When gallium sesquioxide (C2/m) (β-Ga₂O₃ prototype, setting b < c < a, β = 104°, tensile axis ∥ [100], other σ_ij = 0) is calculated with DFT (PBEsol), the Cauchy stress at 10.4% tensile strain is 11.4 GPa, the Cauchy stress at 11.2% tensile strain is 11.2 GPa and the Cauchy stress at 12.5% tensile strain is 10.1 GPa.
We ran r2SCAN meta-GGA on ordered S-for-N substitution (1 per 8 N sites) in aluminium nitride (P6_3mc) (wurtzite phase, neutral Al8N7S cell with P3m1 symmetry, under uniaxial tensile stress in the [0001] direction) (remark: run without spin, though a magnetic state lies lower at the highest stress) and found that its Cauchy stress at 12.5% tensile strain is 30.8 GPa, its Cauchy stress at 13.1% tensile strain is 29.8 GPa and its Cauchy stress at 15% tensile strain is 22.3 GPa.
When tungsten silicide (I4/mmm) (C11b-type structure, uniaxially strained normal to (110), without Poisson contraction) is calculated with r2SCAN meta-GGA, the Cauchy stress at 1.2% tensile strain is 5.77 GPa, the Cauchy stress at 3% tensile strain is 13.4 GPa, the Cauchy stress at 6% tensile strain is 23.6 GPa and the Cauchy stress at 9% tensile strain is 31.1 GPa.
When aluminium (Fm-3m) (under uniaxial strain perpendicular to (110), in-plane lattice parameters fixed) is calculated with r2SCAN meta-GGA (remark: past the first instability in r2SCAN), the Cauchy stress at 36% tensile strain is 11.7 GPa.
When ordered Be-for-Si substitution (1 per 16 Si sites) in elemental silicon (Fd-3m) (electrically neutral F-43m cell of Si15Be, tensile test along [111], fully relaxed apart from the imposed strain) is calculated with RPBE, the Cauchy stress at 1% tensile strain is 1.28 GPa, the Cauchy stress at 2.5% tensile strain is 2.98 GPa, the Cauchy stress at 5% tensile strain is 5.78 GPa, the Cauchy stress at 7.5% tensile strain is 8.87 GPa, the Cauchy stress at 10% tensile strain is 12.0 GPa and the Cauchy stress at 12.5% tensile strain is 14.7 GPa.
When titanium disilicide (Fddd) (C54 crystal, b axis shortest and c longest, stretched parallel to [100], all but the axial stress relaxed) is calculated with RPBE, the Cauchy stress at 12.5% tensile strain is 19.2 GPa, the Cauchy stress at 12.8% tensile strain is 18.9 GPa, the Cauchy stress at 13.1% tensile strain is 17.4 GPa, the Cauchy stress at 13.8% tensile strain is 15.9 GPa and the Cauchy stress at 15% tensile strain is 13.2 GPa.
When tantalum(III) nitride (P-6m2) (structure type WC, [0001] tensile test at a constant 8 GPa confining pressure, otherwise relaxed, stress and strain zeroed after hydrostatic loading) is calculated with r2SCAN meta-GGA (remark: past the first instability in r2SCAN), the Cauchy stress at 32.5% tensile strain is 131.7 GPa, the Cauchy stress at 35% tensile strain is 130.3 GPa and the Cauchy stress at 37.5% tensile strain is 127.1 GPa.
We ran DFT (PBEsol) on wolfram (Im-3m) (under [111] uniaxial tensile stress) and found that its Cauchy stress at 1% tensile strain is 3.67 GPa, its Cauchy stress at 2.5% tensile strain is 8.57 GPa, its Cauchy stress at 5% tensile strain is 15.8 GPa, its Cauchy stress at 7.5% tensile strain is 21.6 GPa, its Cauchy stress at 10% tensile strain is 25.8 GPa and its Cauchy stress at 12.5% tensile strain is 29.7 GPa.
We ran r2SCAN meta-GGA on moly disilicide (I4/mmm) (C11b-type structure, uniaxially strained normal to (110), without Poisson contraction) (remark: past the first instability in r2SCAN) and found that its Cauchy stress at 12% tensile strain is 34.3 GPa, its Cauchy stress at 15% tensile strain is 37.6 GPa, its Cauchy stress at 18% tensile strain is 39.6 GPa, its Cauchy stress at 21% tensile strain is 40.3 GPa, its Cauchy stress at 24% tensile strain is 40.0 GPa and its Cauchy stress at 27% tensile strain is 39.0 GPa.
We ran RPBE on elemental tantalum (Im-3m) (uniaxial tension along [100] superimposed on a constant hydrostatic pressure of 8 GPa, other stress components relaxed, stress and strain relative to the hydrostatic state) and found that its Cauchy stress at 1% tensile strain is 1.48 GPa, its Cauchy stress at 2.5% tensile strain is 3.69 GPa, its Cauchy stress at 5% tensile strain is 6.97 GPa, its Cauchy stress at 7.5% tensile strain is 9.44 GPa, its Cauchy stress at 10% tensile strain is 11.6 GPa and its Cauchy stress at 12.5% tensile strain is 13.3 GPa.
We ran DFT (PBEsol) on titanium(III) nitride (Fm-3m) (uniaxial tension along [111] superimposed on a constant hydrostatic pressure of 8 GPa, other stress components relaxed, stress and strain relative to the hydrostatic state) and found that its Cauchy stress at 15% tensile strain is 62.4 GPa and its Cauchy stress at 17.5% tensile strain is 71.2 GPa.
We ran r2SCAN meta-GGA on iridium (Fm-3m) (uniaxial tension along [100] superimposed on a constant hydrostatic tensile stress of 2 GPa, other stress components relaxed, stress and strain relative to the hydrostatic state) (remark: past the first instability in r2SCAN) and found that its Cauchy stress at 12.5% tensile strain is 43.7 GPa, its Cauchy stress at 15% tensile strain is 47.1 GPa, its Cauchy stress at 17.5% tensile strain is 49.0 GPa, its Cauchy stress at 20% tensile strain is 50.0 GPa, its Cauchy stress at 22.5% tensile strain is 50.1 GPa and its Cauchy stress at 25% tensile strain is 49.9 GPa.